First-principles data

zinc-blende GaAs (F-43m), Ga on As's site next to S on As's site, charge 0, spin 1/2, about C1 symmetry, nucleus: As with 4 Ga at 2.45 to 2.49 Å, 3.94 Å from the atom with the most spin by PBEsol on HSE06 geometries (remark: sensitive to the k-mesh; the isotropic part lacks core polarization; in a test radical the isotropic part was over 25% off the all-electron value) -> Fermi contact hyperfine constant of ⁷⁵As 47.3 MHz, ⁷⁵As dipolar hyperfine coupling A_dip (A∥ = A_iso + 2A_dip) 21.1 MHz